{"compound": "indium gallium oxide (amorphous, 1 In per 2 Ga)", "system": "O atom (bonded to 3 Ga at 1.85 to 1.91 Å), defect-free, melt-quenched sample 8", "method": "LAK on r2SCAN geometries", "remark": "such values missed their lab check; a learned potential made the glass", "¹⁷O quadrupolar coupling constant C_Q [MHz]": 5.77}